Simulation summary

crystal; space group; method; calculated direct gap E_g^dir [eV]; calculated band-gap energy (incl. SOC) [eV]
Cu2ReBr6; No. 147; HSE06; 2.01; 1.81